V_O–2H complex near the a-SiO2/a-InGaZnO4 interface in model 2, in the amorphous SiO2, 0.4 Å away from interface 1; r²SCAN (remark: one site in one model; includes a wider rearrangement of the stack; not checked against measurements); binding energy of 2 H atoms relative to separate interstitials 5.0 Å into amorphous SiO2 (positive if bound), Fermi level at the amorphous InGaZnO4 conduction-band edge 1.40 eV